Formula & Space group & observed & Functional & Result \\
\hline
triclinic K3Mn5Al2Ge2O18 & P1 & - & r²SCAN+rVV10 & shear modulus 38 GPa; elastic modulus 98 GPa \\
VOF & Pna21 & VOF (rutile, P42/mnm): density 4.46 g/cm³ (directly observed density) & r²SCAN+U & ρ_calc 4.40 g cm⁻³ \\
trigonal SbSiTe4 & P3 & - & r²SCAN+rVV10 & V/N 32.4 Å3/atom \\
tetragonal Bi2CuCoO6 & I4/m & - & r²SCAN+U+rVV10 & formation energy -1.06 eV atom⁻¹ \\